- K₃ClBr₂ [P3m1], P3m1 chemical order, 12% hetero-pairs: PBE+D3(BJ) (remark: doubtful: it includes the strain energy of another functional's geometry) energy relative to the P-6m2 order with 38% unlike pairs 0.705 meV/atom